{"formula": "half-Heusler MnIrSb", "xc": "DFT (r2SCAN)", "remark": "the magnetic order is undecided", "maximum magnetic moment on an individual atom [Bohr magnetons]": 3.80, "spontaneous magnetization [T]": 0.70, "magnitude of the spin polarization at the Fermi level [%]": 17, "energy change from FM to the most stable non-FM ordering [meV per magnetic atom]": 1, "experimental value": "saturation moment per atom 1.27 μB (C1_b half-Heusler)"}
{"formula": "Nd2CdTe4", "sg": "Fd-3m, #227", "case": "(100) surface plane", "xc": "DFT (r2SCAN)", "surface energy γ [J/m2]": 0.3}
{"formula": "BaCu4Se3", "sg": "Cmcm, #63", "xc": "r2SCANh", "theoretical direct band gap [eV]": 1.06, "theoretical Eg (with SOC) [eV]": 0.77, "ρ [g/cc]": 6.50, "decomposition energy ΔEd (compound minus competing phases) [meV per atom]": -1}
{"formula": "Ca33Mn4SnO38", "sg": "R3, #146", "xc": "r2SCAN+U", "bulk modulus B [GPa]": 116}
{"formula": "wurtzite MgSe", "sg": "P63mc", "case": "(21-30) surface", "xc": "r2SCAN+rVV10", "surface energy γ [J/m2]": 0.6}
{"formula": "RbMoReO7", "sg": "Cmc21, #36", "xc": "r2SCAN+U+rVV10", "E_form [eV atom⁻¹]": -2.0}
{"formula": "Cs3K(TeO3)2", "sg": "P-3, #147", "xc": "r2SCAN+rVV10", "electron effective mass [m_e]": 1.75}
{"formula": "AlTcN2", "sg": "P-4m2, #115", "xc": "hybrid DFT (HSE06)", "theoretical energy gap [eV]": 0.0}
{"formula": "K2Hf4Zr2C3O6", "sg": "C2/m", "case": "compare: mixture", "xc": "PBEsol against the same mixture relaxed again", "ΔE vs. competing-phase mixture (PBEsol) [meV per atom]": 40}
{"formula": "HfV2", "sg": "P63/mmc", "case": "(10-11) surface", "xc": "DFT (r2SCAN)", "surface energy γ [J/m2]": 2.2}
{"formula": "Ag2HgSnSeS3", "sg": "Cm, #8", "xc": "hybrid DFT (HSE06)", "theoretical direct band gap [eV]": 0.80, "theoretical Eg (with SOC) [eV]": 0.80}
{"formula": "CdNiIn6V8O32", "sg": "P2/m", "xc": "r2SCAN+U", "ρ [g/cc]": 4.65, "decomposition energy ΔEd (compound minus competing phases) [meV per atom]": 41}
{"formula": "NiRhP6", "sg": "C2/m, #12", "xc": "DFT (r2SCAN)", "average volume per atom [Å³/atom]": 16}
{"formula": "IrGaSn2", "sg": "Cmce, #64", "case": "(100) surface plane, slab: large", "xc": "RPBE", "RPBE adsorption energy of CH3 [eV]": 0.90}
{"formula": "CaTi3O7", "sg": "Pnma, #62", "xc": "DFT (r2SCAN)", "magnetic moment [μB/atom]": 0.0}
{"formula": "YHf2N3", "sg": "P-3m1, #164", "xc": "DFT (PBEsol)", "bulk modulus B [GPa]": 243}
{"formula": "KCuU2V2O12", "sg": "Pc", "xc": "DFT (r2SCAN)", "elastic shear modulus [GPa]": 20, "Young's modulus [GPa]": 52}
{"formula": "SrMoS4", "sg": "C2/m, #12", "xc": "vdW-DF3-opt2", "average volume per atom [Å³/atom]": 27}
{"formula": "Ni2GaSi", "sg": "P4/mmm, #123", "xc": "DFT (r2SCAN)", "E_form [eV atom⁻¹]": -0.4}
{"formula": "Zr5Pt2In4", "sg": "Pnma, #62", "case": "(100) surface plane", "xc": "DFT (r2SCAN)", "surface energy γ [J/m2]": 1.6}
{"formula": "Y2HfN2", "sg": "P63/mmc, #194", "xc": "DFT (r2SCAN)", "average surface energy of the equilibrium crystal shape [J/m2]": 1.31, "equilibrium morphology flatness": 1.06, "elongation of the equilibrium crystal habit": 1, "sphericity (Wulff construction)": 0.94, "formation energy of a 5 nm nanoparticle [eV atom⁻¹]": -1.272}
{"formula": "Sc3MgC2", "sg": "P63/mmc, #194", "xc": "DFT (r2SCAN)", "E_form [eV atom⁻¹]": -0.5}
{"formula": "CaCuN", "sg": "P42/mmc", "xc": "hybrid DFT (HSE06)", "theoretical energy gap [eV]": 1.4}
{"formula": "La3Y2Al3O12", "sg": "Ia-3d, #230", "xc": "DFT (r2SCAN)", "elastic shear modulus [GPa]": 70, "Young's modulus [GPa]": 181}